Formula; Space group; System; Functional; Magnetic moment [μB per atom]
CoCu(11-20) surface; P-6m2; 3.7 Å thick film; DFT (PBEsol); 0.88
CuAl2O4 spinel; -; -; PBE+U; 0.14